## TaNb3N4 [R-3m]
r2SCAN+rVV10 results
V/N: 10.9 Å3/atom

## CdHgI4 [C2/m]
DFT (LDA) results
ΔE_f: -0.90 eV/atom

## CdMnSeTe [Cm]
DFT-PBE results
remark: doubtful: it includes the strain energy of another functional's geometry
ΔE_f: -0.38 eV/atom

## AuAgAl4 [Cccm]
DFT-PBEsol results
V/N: 17.2 Å3/atom